{"compound": "monoclinic hafnium oxide", "system": "Ru-on-Hf substitution (Ru_Hf), total magnetic moment 0 μB for q = -2 and 1 μB for q = -3", "method": "r2SCAN", "remark": "one charge is never the lowest (negative U); this method missed its lab check", "ε(2-/3-) − E_v [eV]": 4.41, "E_c − ε(2-/3-) [eV]": 0.17}
{"compound": "the gas-phase dissociative ionization e⁻ + Ru(CO)3(N2) → Ru(CO)2(N2) + CO⁺ + 2 e⁻", "method": "PBE0-D3(BJ)//ωB97X-D3(BJ)", "remark": "not checked against measurements", "reaction threshold energy from thermochemistry at 0 K [eV]": 15.78}
{"compound": "removal of one neutral chlorine atom from gaseous SiOClBr⁻ to leave SiOBr⁻", "method": "ωB97M-V//ωB97X-D3(BJ)", "remark": "not checked against measurements", "dissociation energy (T = 0 K) [eV]": 2.80}
{"compound": "antipolar Pbca phase of Hf0.5Zr0.5O2 with 12.5% of the cations replaced by La, another 6.25% by Ce and 3.12% of the O atoms removed for charge compensation", "system": "zero stress, one Hf13Zr13La4Ce2O62 special quasirandom structure (SQS)", "method": "r²SCAN+rVV10", "remark": "not checked against measurements; the polar phase is strongly distorted; the antipolar phase is strongly distorted", "ΔE relative to the polar Pca2_1 phase [meV per formula unit]": 4.4}
{"compound": "Ga-doped wurtzite Al0.67Sc0.33N with Ga on 8.33% of cation sites", "system": "(0001) film, equibiaxial strain -2%, one SQS realization (Al28Sc16Ga4N48), single polarization domain", "method": "PBEsol", "remark": "not checked against measurements", "stiffness tensor element c11 [GPa]": 307, "stiffness tensor element c12 [GPa]": 159, "stiffness tensor element c13 [GPa]": 135, "stiffness tensor element c33 [GPa]": 245, "stiffness tensor element c44 [GPa]": 78}
{"compound": "zircon-type hafnium silicate", "system": "Hf vacancy (V_Hf), total magnetic moment 0 μB for q = -2 and 1 μB for q = -3", "method": "HSE06", "remark": "a lower electronic state was found; one charge is never the lowest (negative U); one vibration describes it poorly; such barriers missed their lab check, and real ones can be far lower", "classical thermal barrier for electron capture from the 1D configuration-coordinate model, starting charge state -2 [eV]": 0.00, "nonradiative electron capture barrier in the Marcus approximation, charge state -2 before capture [eV]": 0.11, "classical barrier to hole trapping by the defect in charge state -3, from configuration-coordinate curves [eV]": 0.03, "hole capture barrier from Marcus theory (initial charge state -3) [eV]": 0.12}
{"compound": "tetragonal Ba1 P2 Pd2", "space_group": "P4/mmm", "system": "r²SCAN geometry", "method": "PBEsol", "(ρ₀λ)_a, constant mean free path [×10⁻¹⁶ Ω m²]": 18.3, "c-axis ρ₀λ figure of merit in the constant-mean-free-path approximation [×10⁻¹⁶ Ω m²]": 36.0, "constant-mean-free-path ρλ (harmonic mean over the three principal axes) [×10⁻¹⁶ Ω m²]": 21.9}
{"compound": "silicon-I", "system": "Mg interstitial (Mg_i), total magnetic moment 0 μB for q = +2 and 1 μB for q = +1", "method": "HSE06", "remark": "depends on the cell's size", "mass-weighted lattice relaxation ΔQ between the +2 and +1 charge states [amu^½ Å]": 0.22, "largest atomic displacement between the +2 and +1 charge states [Å]": 0.01}